ordered SnS0.25Se0.75 (C2/m, No. 12), -2.4% uniaxial strain along [001], other dimensions held by SCAN => E(ε) − E(0) 4.958 meV per atom, σ (uniaxial, tension positive) -2.452 GPa
gray As (R-3m), at 0.5 GPa by r²SCAN+D3(BJ) => unit-cell edge length a 3.754 angstrom, mass per unit volume 5.836 g cm⁻³, mean NN distance 2.512 angstrom, shortest center-to-vertex distance in the As coordination polyhedron 2.512 angstrom, longest As bond length in the first coordination shell 2.512 angstrom, volumetric change -1.597 %; vs lab value: As (A7, R-3m) at ambient pressure: a = 3.78, c = 10.59 Å; As (grey, R-3m) at ambient pressure: density = 5.73 g/cm³ (293 K)